Calculations on a (001)-oriented surface of monoclinic CrO<sub>9</sub>P<sub>3</sub> [P2<sub>1</sub>/c] (terminated by O (out of 3 O), with CrO (out of CrO<sub>3</sub>), O, O, P, P, half a layer of O, O, O (out of CrO<sub>2</sub>), 2 O (out of 3 O) and P beneath, from the bulk band edges) with HSE06 hybrid DFT yield an ionization energy of 8.3 eV. With PBE0, we obtain for substitutional chlorine on the oxygen site neighboring substitutional nitrogen on the oxygen site in sapphire (Al<sub>2</sub>O<sub>3</sub>) a transition level above valence band (+2/+1) of 1.49 eV and a transition level above valence band (+1/0) of 3.02 eV.